Computed values

When BaSrSb₄O₁₂ (P2/m) ((001) biaxial strain, ε = -0.75%) is calculated with PBE, the lattice parameter a is 5.334 Å, the b lattice parameter is 9.241 Å, the cell length c is 5.715 Å, the D_calc is 5.329 g/cm3, the mean NN distance is 2.087 Å and the shortest Ba nearest-neighbour distance is 2.686 Å.
We ran PBE on YLuSi₂O₇ (C2) ((001) biaxial strain, ε = +1.6%) and found that its V/N is 13.3 Å^3/atom.
When Sc₆InN₇ (R-3m) (under an applied pressure of 4 GPa) is calculated with PBEsol, the lattice parameter a is 3.169 Å, the cell length c is 54.01 Å, the D_calc is 5.119 g/cm3, the mean NN distance is 2.228 Å, the shortest Sc nearest-neighbour distance is 2.206 Å and the longest Sc–neighbour distance in the first coordination sphere is 2.235 Å.
We ran PET-OMat-S (machine-learned potential) on InGaAs₂ (P3m1) (in the unit cell of InGaSb₂) and found that its lowest optical-branch frequency at the BZ center (negative for an imaginary mode) is 53.99 cm-1.
We ran PBEsol on a nanosheet of WSeTe (εxx = +2.25%, other strain components zero, x ∥ shortest lattice vector) (remark: doubtful) and found that its CBM depth below vacuum is 4.01 eV.
When ZrTiSi2 (Pmm2) is calculated with MACE-MPA-0 (machine-learned potential) (remark: without LO-TO splitting), the top zone-centre optical mode is 342 cm-1.
We ran LDA on CdHgSSe (R3m) (+1.6% uniaxial strain along [0001]) and found that its V/N is 26.3 Å^3/atom.
We ran PBEsol on GeSi₂N₄ (Imma) and found that its lowest optical-branch frequency at the BZ center (negative for an imaginary mode) is 171.0 cm-1, its ε∞ (isotropic average) is 5.804 and its directionally averaged long-wavelength refractive index is 2.409.